{"formula": "triclinic cupric tungstate", "sg": "P-1, #2", "xc": "r²SCAN+U", "thermal-conductivity-weighted median phonon mean free path Λ_50 at 300 K (Boltzmann transport, r2SCAN with Hubbard U) [nm]": 30.7, "r2SCAN+U BTE 4ph share of heat-carrying phonon scattering at T = 300 K [%]": 12.0}
{"formula": "Cu3CdO4", "sg": "Pm-3n, #223", "xc": "r²SCAN+U", "thermal-conductivity-weighted median phonon mean free path Λ_50 at 300 K (Boltzmann transport, r2SCAN with Hubbard U) [nm]": 24.4, "r2SCAN+U BTE 4ph share of heat-carrying phonon scattering at T = 300 K [%]": 8.0}
{"formula": "monoclinic nickel tungsten oxide", "xc": "r²SCAN+U", "thermal-conductivity-weighted median phonon mean free path Λ_50 at 300 K (Boltzmann transport, r2SCAN with Hubbard U) [nm]": 38.1, "r2SCAN+U BTE 4ph share of heat-carrying phonon scattering at T = 300 K [%]": 3.5}
{"formula": "NpTi2O6", "sg": "C2/m, #12", "xc": "r²SCAN+U", "thermal-conductivity-weighted median phonon mean free path Λ_50 at 300 K (Boltzmann transport, r2SCAN with Hubbard U) [nm]": 57.1, "r2SCAN+U BTE 4ph share of heat-carrying phonon scattering at T = 300 K [%]": 9.7, "enhancement of lattice thermal conductivity by isotopic purification at 300 K (r2SCAN+U) [%]": 0.16}